Computed values

Q: What does DFT (r2SCAN) give for Ta$_2$RhPt$_6$ in C2/m?
A: The reflectance at a wavelength of 450 nm is 55 %, the reflectance at a wavelength of 550 nm is 57 %, the reflectance at a wavelength of 633 nm is 58 % and the reflectance at a wavelength of 650 nm is 59 %.

Q: What does DFT (r2SCAN) give for Pd$_{14}$GaAl in P4/mmm?
A: The reflectance at a wavelength of 450 nm is 60 %, the reflectance at a wavelength of 550 nm is 66 %, the reflectance at a wavelength of 633 nm is 69 % and the reflectance at a wavelength of 650 nm is 69 %.

Q: What does DFT (r2SCAN) give for Au$_5$Si$_2$Bi$_2$ in P$\bar{1}$?
A: The reflectance at a wavelength of 450 nm is 59 %, the reflectance at a wavelength of 550 nm is 63 %, the reflectance at a wavelength of 633 nm is 65 % and the reflectance at a wavelength of 650 nm is 66 %.

Q: What does DFT (r2SCAN) give for LaVSi$_3$ in P6$_3$/mmc?
A: The reflectance at a wavelength of 450 nm is 53 %, the reflectance at a wavelength of 550 nm is 54 %, the reflectance at a wavelength of 633 nm is 53 % and the reflectance at a wavelength of 650 nm is 52 %.

Task: estimate the r2SCAN+rVV10 result for LaYBi$_2$ in R$\bar{3}$m.
Answer: reflectance at a wavelength of 450 nm 41 %, reflectance at a wavelength of 550 nm 40 %, reflectance at a wavelength of 633 nm 40 % and reflectance at a wavelength of 650 nm 39 %

Task: estimate the DFT (r2SCAN) result for MnFe$_3$Co$_4$ in P4/mmm.
Answer: reflectance at a wavelength of 450 nm 55 %, reflectance at a wavelength of 550 nm 53 %, reflectance at a wavelength of 633 nm 56 % and reflectance at a wavelength of 650 nm 56 %

Task: estimate the DFT (r2SCAN) result for Ca$_3$Rh$_2$ in R$\bar{3}$.
Answer: reflectance at a wavelength of 450 nm 45 %, reflectance at a wavelength of 550 nm 47 %, reflectance at a wavelength of 633 nm 49 % and reflectance at a wavelength of 650 nm 50 %

Q: What does DFT (r2SCAN) give for Ta$_4$NbRh$_5$ in P4/mmm?
A: The reflectance at a wavelength of 450 nm is 58 %, the reflectance at a wavelength of 550 nm is 60 %, the reflectance at a wavelength of 633 nm is 55 % and the reflectance at a wavelength of 650 nm is 54 %.

Task: estimate the DFT (r2SCAN) result for Mg$_2$CuAu$_5$ in Pbam.
Answer: reflectance at a wavelength of 450 nm 60 %, reflectance at a wavelength of 550 nm 62 %, reflectance at a wavelength of 633 nm 74 % and reflectance at a wavelength of 650 nm 76 %

Q: What does r2SCAN+rVV10 give for BaSbBr in P2$_1$/m?
A: The reflectance at a wavelength of 450 nm is 32 %, the reflectance at a wavelength of 550 nm is 43 %, the reflectance at a wavelength of 633 nm is 47 % and the reflectance at a wavelength of 650 nm is 46 %.

Q: What does DFT (r2SCAN) give for ThCoSi$_3$ in I4mm?
A: The reflectance at a wavelength of 450 nm is 54 %, the reflectance at a wavelength of 550 nm is 54 %, the reflectance at a wavelength of 633 nm is 56 % and the reflectance at a wavelength of 650 nm is 56 %.

Q: What does DFT (r2SCAN) give for ScSn$_2$ in Cmmm?
A: The reflectance at a wavelength of 450 nm is 58 %, the reflectance at a wavelength of 550 nm is 60 %, the reflectance at a wavelength of 633 nm is 59 % and the reflectance at a wavelength of 650 nm is 60 %.